{"formula": "amorphous indium gallium zinc oxide with an atomic ratio of In:Ga:Zn = 3:1:1", "case": "O atom (bonded to 2 In, 1 Ga and 1 Zn; to 1 In, 1 Ga and 1 Zn without the defect; 2.91 Å from the defect) at an O vacancy (charge 0; the missing O was bonded to 2 In and 2 Zn; nearest metals In at 1.6 Å, In at 1.8 Å, Zn at 2.3 Å, Zn at 2.5 Å and Zn at 3.2 Å)", "xc": "LAK on r²SCAN geometries", "remark": "such values missed their lab check; a learned potential made the glass; includes a lasting rearrangement of the glass", "NQCC C_Q for ¹⁷O [MHz]": 3.87}
{"formula": "amorphous indium gallium zinc oxide with an atomic ratio of In:Ga:Zn = 3:2:1", "case": "O atom (bonded to 2 In, 1 Ga and 1 Zn at 1.99 to 2.30 Å), quenched sample no. 3, free of defects", "xc": "LAK on r²SCAN geometries", "remark": "such values missed their lab check; a learned potential made the glass", "NQCC C_Q for ¹⁷O [MHz]": 2.45}
{"formula": "a-InZnO (In:Zn = 1:1)", "case": "O atom (bonded to 2 In and 2 Zn; 2.50 Å from the defect) at an O vacancy holding two H (charge 0; as two H on metals; the missing O was bonded to 3 In and 1 Zn; nearest metals Zn at 1.9 Å, In at 2.1 Å, In at 2.2 Å, In at 2.8 Å and In at 3.0 Å)", "xc": "HSE06 on r²SCAN geometries", "remark": "such values missed their lab check; a learned potential made the glass; the sign means little, as η is near 1", "NQCC C_Q for ¹⁷O [MHz]": 2.16}
{"formula": "a-InZnO (In:Zn = 1:2)", "case": "O atom (bonded to 4 In; 2.32 Å from the defect) at interstitial H (charge +1; as a hydroxyl; nearest metals Zn at 2.3 Å, In at 2.5 Å, In at 2.6 Å, In at 2.8 Å and In at 2.9 Å)", "xc": "r2SCAN", "remark": "such values missed their lab check; a learned potential made the glass", "NQCC C_Q for ¹⁷O [MHz]": 1.25, "asymmetry η_Q of the quadrupole coupling tensor": 0.89}
{"formula": "amorphous indium gallium zinc oxide with an atomic ratio of In:Ga:Zn = 2:3:1", "case": "O atom (bonded to 2 In and 1 Ga; 2.79 Å from the defect) at interstitial H (charge -1; as H on metal; nearest metals In at 1.9 Å, In at 2.0 Å, Ga at 2.7 Å, In at 3.1 Å and Zn at 3.2 Å)", "xc": "r2SCAN", "remark": "such values missed their lab check; a learned potential made the glass; usually not the lowest form at this charge; includes a lasting rearrangement of the glass", "NQCC C_Q for ¹⁷O [MHz]": 5.33, "asymmetry η_Q of the quadrupole coupling tensor": 0.19}
{"formula": "amorphous In-Ga-Zn oxide (In:Ga:Zn = 2:1:2)", "case": "O atom (bonded to 1 In and 3 Zn; 3.36 Å from the defect) at interstitial H (charge -1; as a hydroxyl; nearest metals Zn at 2.4 Å, Zn at 2.5 Å, In at 2.7 Å, In at 2.9 Å and In at 3.0 Å)", "xc": "HSE06 on r²SCAN geometries", "remark": "such values missed their lab check; a learned potential made the glass; it may ionize in a larger cell; metals trap two of the electrons, and in HSE06 such forms are almost never as stable as charge +1; includes a lasting rearrangement of the glass", "NQCC C_Q for ¹⁷O [MHz]": -3.08}
{"formula": "amorphous In-Ga-Zn oxide (In:Ga:Zn = 5:1:3)", "case": "O atom (bonded to 2 In and 2 Zn; 2.43 Å from the defect) at interstitial H (charge +1; as a hydroxyl; nearest metals Zn at 2.4 Å, Ga at 2.4 Å, In at 2.4 Å, In at 2.5 Å and Zn at 2.6 Å)", "xc": "r2SCAN", "remark": "such values missed their lab check; a learned potential made the glass", "NQCC C_Q for ¹⁷O [MHz]": 5.22, "asymmetry η_Q of the quadrupole coupling tensor": 0.09}
{"formula": "amorphous In-Zn oxide (In:Zn = 1:3)", "case": "O atom (bonded to 2 In and 2 Zn; 3.30 Å from the defect) at interstitial H (charge +1; as a hydroxyl; nearest metals Zn at 2.3 Å, Zn at 2.4 Å, In at 2.6 Å, In at 2.8 Å and In at 2.9 Å)", "xc": "r2SCAN", "remark": "such values missed their lab check; a learned potential made the glass", "NQCC C_Q for ¹⁷O [MHz]": -2.83, "asymmetry η_Q of the quadrupole coupling tensor": 0.61}